[rev-vdW-DF2] rhombohedral selenium (R3̄), P = 1.5 GPa (remark: doubtful): me* = 0.20 m₀
[DFT (r2SCAN)] Sn2Pb3S2Se3 (R3m): volume = 27.5 Å3/atom
[DFT (PBEsol)] wurtzite AlN (P63mc), +3% shear strain between [1-100] and [11-20]: me* = 0.30 m₀
[TM] Ta3MoC4 (Pm-3m): calculated energy band gap = 0.00 eV
[HISS] ordered Mg₂SI₁.₅Br₀.₅ (Cm), in the Mg₄Se₂I₃Br lattice (remark: doubtful): me* = 0.44 m₀
[DFT (r2SCAN)] Ti₂VSi₃C₆ (P3m1), P = 4 GPa: volume = 11.2 Å3/atom
[DFT (PBEsol)] tungsten arsenide (WAs) (Cmcm), (001) biaxial strain, ε = +3%: volume = 15.8 Å3/atom
[evGW@r2SCAN] SrCu2O2 (I41/amd): calculated minimum direct energy gap = 3.272 eV; vs measured: band gap 3.2 eV (p-type)
[HISS] manganese carbide (Mn₂C) (P6₃/mmc): elastic stiffness coefficient c33 = 821.1 GPa, elastic stiffness coefficient c44 = 232.9 GPa, Poisson's ratio (Voigt–Reuss–Hill average) = 0.223, polycrystalline longitudinal elastic wave velocity vl = 9.080 km s⁻¹, speed of sound (shear waves, polycrystal) = 5.421 km s⁻¹, θD^el = 881.2 K
[optB88-vdW] lanthanum zinc silicide (La₂Zn₃Si) (Fmmm) (remark: doubtful: it includes the strain energy of another functional's geometry): formation enthalpy = -0.49 eV atom⁻¹
[DFT (r2SCAN)] MgCd₅SSe₅ (P3m1): D_calc = 5.033 g/cm3, mean NN distance = 2.613 Å, a = 4.287 Å, c = 21.00 Å, avg. NN distance at the Mg site (4 neighbors) = 2.555 Å
[DFT (r2SCAN)] BaBi₂ intermetallic (P2₁/m): D(E) averaged from about 0.2 eV below to about 0.2 eV above EF = 0.155 states/eV per atom